DFT results

With HSE06 on r2SCAN geometries, we obtain for a Ga atom (bonded to 4 O at 1.82 to 1.93 Å) in amorphous In-Ga-Zn-O (In:Ga:Zn = 1:3:2) (undefected host, quenched structure no. 5) (remark: such values missed their lab check; a learned potential made the glass) a NQCC C_Q for Ga-71 of -20.6 MHz.

With r2SCAN-D4//ωB97X-D3(BJ), we obtain for gaseous Ru(NH2)⁻ (triplet, anion of: amidoruthenium) (remark: the singlet is spin-contaminated, so the true gap is probably about twice this; a ground state's spin is unsure) a ΔE(triplet → singlet) excluding zero-point energy of 0.40 eV.

With RPBE on rescaled rev-vdW-DF2 geometries, we obtain for Si in place of one N atom in the top plane of the N-terminated ε-TaN(10-11) surface (Si relaxes off the site) (remark: the same calculation in rev-vdW-DF2 missed its lab check on pure metals; metastable, as the impurity lies lower away from the site) a substitution energy (Si taken from solid Si, N returned to gaseous NH3 minus 3/2 H2) of 1.40 eV and an E$_{seg}$ (vs. equivalent site 4.8 Å deep, negative when this site is preferred) of -3.52 eV.

With DFT-r2SCAN, we obtain for vacancy-mediated migration of Zr in nickel monoaluminide in Pm$\bar{3}$m (substituting for Al, as a complex with a vacant Al site) (remark: not checked against measurements; an upper bound; activation energies built on it missed their lab check) an E$_m$ (3D) of 2.31 eV and a highest transition-state energy among the impurity hops, referenced to the ground-state impurity–vacancy complex of 1.09 eV.

Calculations on Bi on Al's site in alpha-Al2O3 in R-3c (in its lowest form at each charge) with DFT-r2SCAN (remark: not checked against measurements) yield a lowest eigenvalue of the elastic dipole tensor in charge state 0 (positive for lattice expansion) of 18.5 eV, a middle principal value of the elastic dipole tensor P$_{ij}$ at q = 0 (positive = expands the crystal) of 32.0 eV and a highest principal component of the elastic dipole tensor, P$_{max}$ (charge state 0, positive for expansion of the host) of 32.0 eV.

Calculations on an O atom (bonded to 1 In, 1 Ga and 1 Zn; 2.78 Å from the defect) at an O vacancy holding one H (charge +1; as H on metal; the missing O was bonded to 1 In, 1 Ga and 1 Zn; nearest metals Ga at 2.0 Å, Zn at 2.3 Å, In at 2.7 Å, Zn at 3.3 Å and Zn at 3.5 Å) in amorphous In-Ga-Zn oxide (In:Ga:Zn = 1:3:6) with HSE06 on r2SCAN geometries (remark: such values missed their lab check; a learned potential made the glass; includes a lasting rearrangement of the glass; the sign means little, as η is near 1) yield a NQCC C_Q for ¹⁷O of 3.99 MHz.

Calculations on an O atom (bonded to 1 In, 1 Ga and 1 Zn at 1.78 to 2.15 Å) in low-density amorphous InGaZnO$_4$ (5.53 g/cm³) (undefected host, quenched structure no. 4) with HSE06 on r2SCAN geometries (remark: such values missed their lab check; a learned potential made the glass) yield a NQCC C_Q for ¹⁷O of 5.55 MHz.

With DFT-PBEsol, we obtain for the Σ35 (513)[11-2] symmetric tilt grain boundary in fcc Rh (remark: the same calculation in r2SCAN missed its lab check) a GB energy of 1.496 J m⁻².

Calculations on fluorine atom replacing selenium in a free-standing 2H-MoSe$_2$ monolayer with DFT-HSE06 (remark: such sites, shapes and spins missed their lab check) yield a total magnetic moment (spin only) in charge state +1 of 0.0 Bohr magnetons, a nearest-neighbour F–Mo distance in charge state +1 of 2.20 angstrom, a net Bader charge of F in the +1 charge state of -0.74 e, a total magnetic moment (spin only) in charge state 0 of 1 Bohr magnetons, a nearest-neighbour F–Mo distance in charge state 0 of 2.14 angstrom and a net Bader charge of F in the 0 charge state of -0.75 e.

With r2SCAN+rVV10, we obtain for a surface O atom (bonded to Si, and to Si of the adsorbate; 0.3 Å below the adsorbate-free surface's top heavy atom) beside the adsorbed product of the step O-Si(nPr)(OMe)2* + H2O → O-Si(OH)(OMe)2* + C3H8 (earlier: Si(nPr)(OMe)3 binds at O-H and loses OMe as MeOH) on silanol-terminated SiO$_2$ (α-cristobalite, (101) face) with 4.9 single ≡Si–OH sites per nm² (θ = 0.61 nm⁻²) (remark: the product may have lower forms) an interatomic distance between bonded O and Si atoms of 1.61 angstrom and a surface–adsorbate O–Si bond length of 1.62 angstrom.

Calculations on TiCl4 adsorbed on bare monoclinic WO3(001) (coverage 0.92 per nm², intact) with r2SCAN+rVV10 yield a surface deformation energy of 0.47 eV, an adsorbate preparation energy of 0.76 eV, an interaction energy between the deformed adsorbate and the deformed surface of -2.38 eV, a non-local dispersion part of the adsorption energy of -0.52 eV, a ΔZPE of adsorption of 0.02 eV and an ω$_{max}$ of the adsorbate (harmonic) of 474 cm^-1.

Calculations on C$_2$H$_4$* on Ir(211) (slab area 1.09 × 10⁻¹⁴ cm² per cell) with rev-vdW-DF2 (remark: lies above a mixture of thinner and denser layers in rev-vdW-DF2) yield a Φ at 4.6 adsorbates per nm² of 4.38 eV and a layer-averaged Bader charge of the adsorbates at a surface density of 4.6 nm⁻² of -0.13 e.

With r2SCAN+rVV10, we obtain for the band of the rock of CH3 bonded to N (the 2nd highest in wavenumber of 3 such; one mode per cell) at the reacting site after the step SiMe3(NMe2) → SiMe3* + NMe2* on clean Si(100)-p(2×2) with buckled dimers (computational cell 1.2 nm² in area) (remark: the product may have lower forms) a harm. freq. of 1150 cm^-1 and a harmonic band position after H → D exchange of 918 cm^-1.

With scalar-relativistic LDA, we obtain for an isolated neutral Na–Cs atom pair (collision treated classically, repulsive wall only, lowest state found, as a function of relative translational energy) (remark: not checked against measurements; the basis may hold a barely bound electron too tightly) a momentum-transport cross section for collisions at 3000 eV of 0.526 Å².

With DFT-PBEsol, we obtain for t-HfO$_2$:Ba (P42/nmc) with 3.12% Ba on the cation sublattice and 1.56% charge-compensating V_O on the O sublattice (in-plane lattice fixed to the polar phase's (111) plane at +3% biaxial strain, most stable orientation of this phase, one Hf$_{31}$BaO$_{63}$ special quasirandom structure) (remark: not checked against measurements; the tetragonal cell is distorted, and is tetragonal only on average) a mean high-frequency relative permittivity of 5.02.

With optB88-vdW//r2SCAN+rVV10, we obtain for an inhibitor layer of 3-hexyne (bound by hexyne + H* → C6H11*) on native copper oxide modeled as Cu$_2$O(100) with 5.6 bridging OH nm⁻² (1.43 nm² of surface per supercell) (remark: r2SCAN+rVV10 missed its lab check on layers' densities and losses; this layer may not form) a reaction energy per additional molecule on increasing the coverage from 0 to 0.7 nm⁻² of -1.67 eV, a reaction energy per additional molecule on increasing the coverage from 0.7 to 1.4 nm⁻² of -1.80 eV, a reaction energy per additional molecule on increasing the coverage from 1.4 to 2.1 nm⁻² of -1.83 eV, a reaction energy per additional molecule on increasing the coverage from 2.1 to 2.8 nm⁻² of -1.67 eV and a reaction energy per additional molecule on increasing the coverage from 2.8 to 3.5 nm⁻² of -0.72 eV.

Calculations on a near-interface Si vacancy at SiO$_2$ on Si(001) (model 3) (4-fold Si-coordinated site in Si, 8.8 Å away from interface 2, E$_F$ = E$_V$(Si), μ from elemental Si) with HISS (remark: one site in one model; a nearby site is lower; a lower state of another sort isn't counted; the defect moves or rebonds away from this site; the carrier is trapped on other atoms nearby; not checked against measurements) yield an E^f (q = -2) of 6.83 eV.

Calculations on an isolated slab with 8 metal-atom layers built from bulk P21/c ZrO$_2$ in the ($\bar{1}$01) orientation (3 NH$_3$ adsorbed on each surface per 35 Å² cell) with r2SCAN+rVV10 (remark: the same calculation in HSE06 missed its lab check; some molecules are loosely bound and turn easily; sensitive to the arrangement of H; the k-mesh can miss a band edge) yield an ionisation energy I from bulk E$_v$ at the face with higher E$_{vac}$ of 4.86 eV and a bulk-based ionization potential (IP) of the surface with lower E$_{vac}$ of 4.39 eV.

With harmonic transition-state theory on RPBE//rev-vdW-DF2, we obtain for the formation of NH$_2$NH* and H* from N$_2$H$_4$* on the Ru(0001) slab with EtCp preadsorbed at a surface density of 1.3 nm⁻² (slab area 1.59 × 10⁻¹⁴ cm² per cell) (remark: any barrier to entering the layer is left out) a common logarithm of the reaction probability per surface collision from the gas phase at 300 °C, layer blocking not included of -7.3.

With rev-vdW-DF2, we obtain for CHCHCHCH(C)O on Mo(111) a shortest C–Mo bond length between adsorbate and surface of 2.15 angstrom, a shortest O–Mo bond length between adsorbate and surface of 2.07 angstrom, a longest C-C bond length in the adsorbate of 1.54 angstrom and an adsorbate C–O bond length of 1.48 angstrom.

Calculations on the aqueous reaction HCl + [Si(OH)3(OAl(OH)3)]⁻ → Si(OH)4 + [AlCl(OH)3]⁻ (1 molar in pure water, molecules treated as undissociated, explicit solvent omitted) with DLPNO-CCSD(T)/CBS//B3LYP-D4 plus ωB97M-V/SMD solvation (remark: checked against only a few measurements) yield a Gibbs free energy change for the reaction at 25 °C of -27.1 kJ mol⁻¹.

With PBEsol on HSE06 geometries, we obtain for the complex formed by Cl replacing C and a Si vacancy defect in 4H-carborundum (4H polytype, charge +2, spin 3/2, on the hexagonal site of Si and the quasi-cubic site of C, about Cs symmetry, nucleus: Cl with 3 Si at 2.29 to 2.34 Å, part of the defect, 3.04 Å from the atom with the most spin) (remark: a state with opposed spins is lower; the ground state is unsure; the isotropic part lacks core polarization; in a test radical the isotropic part was over 25% off the all-electron value) an isotropic hyperfine parameter A$_{iso}$ of chlorine-35 of 16.2 MHz and an anisotropic HFCC b for ³⁵Cl (A∥ = a$_{iso}$ + 2b) of 2.18 MHz.

With PBEsol + Boltzmann transport with a constant mean free path, we obtain for Ca1 In4 Ir1 in Pmma (r2SCAN-optimized geometry with lattice parameters b < c < a) (remark: not checked against measurements) a three-axis average of the transverse orbital MR at a field-mean free path product of 100 T nm of 1.3 %, a three-axis average of the transverse orbital MR at a field-mean free path product of 1000 T nm of 43 %, a longitudinal orbital magnetoresistance Δρ/ρ at Bℓ = 100 T nm, averaged over three axes of 0.47 % and a longitudinal orbital magnetoresistance Δρ/ρ at Bℓ = 1000 T nm, averaged over three axes of 9.0 %.

Calculations on the reaction N-SiH2(NEt2)* + NH3 → N-SiH2(NH2)* + HNEt2 (co-reactant's ligand exchange; following N-H* + SiH2(NEt2)2 → N-SiH2(NEt2)* + HNEt2; the grafted Si is bonded to one NH of the surface) on beta-Si$_3$N$_4$ (0001) surface, 6.0 NH$_2$/nm² + 6.0 NH/nm² (slab model with a 1.50 nm² lateral cell) with transition-state theory on RPBE//r2SCAN+rVV10 (remark: r2SCAN+rVV10 missed its lab check on barriers) yield a log₁₀ of the rate of crossing the barrier from the gas, per free site, in s⁻¹, at p = 1 Torr and T = 100 °C of -16.3, a log₁₀ of the rate of crossing the barrier from the gas, per free site, in s⁻¹, at p = 1 Torr and T = 200 °C of -12.5, a log₁₀ of the rate of crossing the barrier from the gas, per free site, in s⁻¹, at p = 1 Torr and T = 300 °C of -10.0 and a log₁₀ of the rate of crossing the barrier from the gas, per free site, in s⁻¹, at p = 1 Torr and T = 400 °C of -8.3.